Simulation summary

## 4H-zinc sulfide, starting from the P63mc structure
HSEsol results
calculated E_gap: 3.37 eV
lab value: band gap 3.85 eV (4H)

## Sc2InGaAl2N6 (space group C2, no. 5), C2 chemical order, 43% hetero-pairs
PBE results
remark: doubtful: it includes the strain energy of another functional's geometry
formation energy: -0.92 eV atom⁻¹